Within HSE06 at r2SCAN's lattice, a vacancy on the O sublattice neighboring a substitutional S impurity at the O site in wurtzite ZnO [P6$_3$mc] (charge 0, Cs symmetry) is found to have a mean distance from S to 4 Zn neighbours (for the defect's S) of 2.256 Å.